Calculated properties

formula	space group	case	method	remark	net spin moment [μB/atom]
rhombohedral MnSbS3	No. 148	(0001) in-plane biaxial strain of -0.8%	r2SCAN+rVV10	-	0.00
orthorhombic CoCuAl	No. 69	-	WC	-	0.37
VNbO4	Pmmm	spins alternating (001) planes	PBE	-	0.06
monoclinic MnRu3	No. 10	at the lattice parameters of MnFe3	PBE	-	0.41
orthorhombic NiCu	No. 59	-	rSCAN	-	0.20
FeNiSbI	P3m1	on the lattice of FeNiSbBr	PBEsol	-	0.22
rhombohedral ordered MnZr0.5Ti0.5O3	No. 146	(0001) in-plane biaxial strain of +1.5%	LDA	-	0.00
trigonal Hf3Mo2CrN6	No. 156	-	PBEsol	not the ground state	0.16
trigonal VSnS2Se2	No. 156	(0001) in-plane biaxial strain of +0.8%	LDA	-	0.17
MnBr2	C2/m	at 1.5 GPa	rev-vdW-DF2	-	0.00
trigonal Mo2ReS5Se	No. 156	-	LDA	-	0.05
CrMnTe2	R3m	-	SCAN	-	2.25
orthorhombic AgCuO4	No. 74	uniaxial strain ε = +2% along [010]	PBE	-	0.05
hexagonal CeNiAs	No. 194	-	MS2	-	0.25
orthorhombic Mn2PtNi5	No. 47	uniaxial strain ε = +2% along [100]	r2SCAN	-	1.37
rhombohedral AuCrO2	No. 166	at the lattice parameters of AgCrO2	PBEsol	-	0.75